Computed values

Compound & Symmetry & System & Functional & Remark & Result \\
\hline
WMo2C3 & P-6m2 & (11-20) surface, 5.8 Å film & LDA & - & DOS within ~0.2 eV of E$_{F}$ 0.572 states/eV per atom \\
Co$_{2}$Sb & P4/nmm, tetragonal & - & PBEsol & - & DOS within ~0.2 eV of E$_{F}$ 1.447 states/eV per atom; electron spin polarization in an energy window around E$_{F}$ -49.77 %; shear modulus (VRH average) 55.19 GPa; Young's modulus (Voigt–Reuss–Hill average) 146.0 GPa; second-order elastic constant C$_{11}$ 186.4 GPa; second-order elastic constant C$_{12}$ 84.20 GPa \\
RhIr$_{3}$ & C2/m, monoclinic & (010) surface plane, 4.1 Å slab & LDA & - & DOS within ~0.2 eV of E$_{F}$ 1.730 states/eV per atom \\
NiMnO$_{2}$ & P4/mmm, tetragonal & (110) surface plane, 4.4 Å slab & PBE & not the ground state; doubtful & DOS within ~0.2 eV of E$_{F}$ 0.439 states/eV per atom; electron spin polarization in an energy window around E$_{F}$ -36.04 % \\